First-principles data

When a vacancy on the zirconium sublattice (V_Zr) in tetragonal zirconium trialuminide [I4/mmm] (Strukturbericht D0_23) is calculated with r²SCAN + dilute-defect thermodynamics (remark: not checked against measurements), the E_f,eff (low T, stoichiometric composition) is 1.61 eV. When a vacancy on the aluminum sublattice (v_Al) in tetragonal vanadium trialuminide [I4/mmm] (4d Wyckoff site of Al, TiAl3 structure type, Pearson symbol tI8) is calculated with PBEsol + dilute-defect thermodynamics (remark: not checked against measurements), the E_f,eff (low T, stoichiometric composition) is 1.91 eV. We ran r²SCAN + dilute-defect thermodynamics on Ca vacancy in CaSi2 [R-3m] (remark: not checked against measurements) and found that its E_f,eff (low T, stoichiometric composition) is 0.94 eV. We ran r²SCAN + dilute-defect thermodynamics on a vacancy on the aluminum sublattice (V_Al) in monoclinic AuAl [P21/m] (Al 2e site, nearest neighbor Au at 2.59 Å, β = 92°) (remark: not checked against measurements) and found that its E_f,eff (low T, stoichiometric composition) is 0.75 eV. We ran PBEsol + dilute-defect thermodynamics on a ruthenium antisite on the aluminum site (Ru_Al) in cubic ruthenium aluminide [Pm-3m] (remark: not checked against measurements) and found that its E_f,eff (low T, stoichiometric composition) is 1.14 eV. When an aluminum antisite on the platinum site (Al_Pt) in cubic platinum dialuminide [Fm-3m] is calculated with RPBE + dilute-defect thermodynamics (remark: not checked against measurements), the E_f,eff (low T, stoichiometric composition) is 1.21 eV. When a nickel antisite on the aluminum site (Ni_Al) in orthorhombic Al3Ni [Pnma] (8d Wyckoff site of Al) is calculated with RPBE + dilute-defect thermodynamics (remark: not checked against measurements), the E_f,eff (low T, stoichiometric composition) is 0.97 eV. We ran PBEsol + dilute-defect thermodynamics on interstitial calcium (Ca_i) in cubic Al2Ca [Fd-3m] (with one aluminum atom dislodged from its original site) (remark: not checked against measurements) and found that its E_f,eff (low T, stoichiometric composition) is 4.08 eV. When a vacancy on the zirconium sublattice (V_Zr) in tetragonal dizirconium silicide [I4/mcm] is calculated with RPBE + dilute-defect thermodynamics (remark: not checked against measurements; it's magnetic in only some functionals), the E_f,eff (low T, stoichiometric composition) is 3.52 eV. We ran r²SCAN + dilute-defect thermodynamics on an aluminum antisite on the molybdenum site (Al_Mo) in monoclinic Al8Mo3 [C2/m] (Mo 2a site, β = 101°) (remark: not checked against measurements) and found that its E_f,eff (low T, stoichiometric composition) is 3.16 eV. When Cu on Al's site in Cu2Al3 [P-3m1] (the 2d Al site) is calculated with r²SCAN + dilute-defect thermodynamics (remark: not checked against measurements), the E_f,eff (low T, stoichiometric composition) is 0.34 eV.